At the r2SCAN level, a neutral Nb vacancy (site 1 of 2) in edgarite (Nb3FeS6) (space group P6322) (40-atom cell) (remark: doubtful: the run may have ended in a false, metastable or unconverged electronic or spin state) shows a density of states within about 0.4 eV of the Fermi energy of 0.362 states/eV per atom, a DOS spin polarization near EF of -27.26 %, a total spin moment ms of the cell of 16.71 μ_B and a largest on-site spin moment of 3.464 μ_B.
At the LAK level, Rh2Sn3Pb (space group #42) shows a density of states within about 0.4 eV of the Fermi energy of 0.400 states/eV per atom.
At the r2SCAN-L level, Hf substituting for Y (5-fold site) in Y5Co2Si (space group Fmmm) (1 in 20) shows a density of states within about 0.4 eV of the Fermi energy of 0.962 states/eV per atom.
At the r2SCAN level, the point defect Sb_Cr (9-fold site) in Cr5B2P (space group #69) (on 1 of 20 sublattice sites) shows a density of states within about 0.4 eV of the Fermi energy of 0.903 states/eV per atom.
At the OFR2 level, TiWRu3Co3 (space group #115) shows a density of states within about 0.4 eV of the Fermi energy of 1.089 states/eV per atom.
At the HSE06 level, the point defect W_Ta in TaPdCu4 (space group #216) (on 1 of 4 sublattice sites) (remark: doubtful: the average over energy may be far from the value at the Fermi level itself, and can even change the other way) shows a density of states within about 0.4 eV of the Fermi energy of 0.375 states/eV per atom.
According to LDA (VWN), the point defect F_N (6-fold site) in W2N3 (space group #194) (16.7% F doping) has a density of states within about 0.4 eV of the Fermi energy of 0.493 states/eV per atom.
According to HSE06, the point defect Ir_Pt in Ra2ScPtO6 (space group #225) (on 1 of 4 sublattice sites) (remark: doubtful: the cells may be in different spin or electronic states, so their differences needn't come from the stated change) has a density of states within about 0.4 eV of the Fermi energy of 0.179 states/eV per atom.
At the PBEsol level, the point defect V_C^{0} in kappa-Co3AlC (35 atoms per supercell) shows a density of states within about 0.4 eV of the Fermi energy of 0.746 states/eV per atom, a DOS spin polarization near EF of -11.15 %, a total spin moment ms of the cell of 3.904 μ_B and a largest on-site spin moment of 0.382 μ_B.
According to PBEsol, the point defect Ti_Y in ThSi2-type YSi2 (on 1 of 10 sublattice sites) has a density of states within about 0.4 eV of the Fermi energy of 0.444 states/eV per atom.
According to PBEsol, La2Pt4Al3Sn (space group #115) has a density of states within about 0.4 eV of the Fermi energy of 0.586 states/eV per atom.
According to r2SCAN+SOC, the point defect Li_Ga in YPt6Ga (space group #123) (on 1 of 4 sublattice sites) has a density of states within about 0.4 eV of the Fermi energy of 0.636 states/eV per atom.